First-principles data

compound & space group & theory & result \\
\hline
C5H16ClN2O4PPd & P-1, no. 2 & r2SCAN+rVV10 & nearest neighbours (H–Cl) 2.28 Å \\
CsLaC2O6 & C2/c, no. 15 & r²SCAN & energy of formation -2.31 eV/atom \\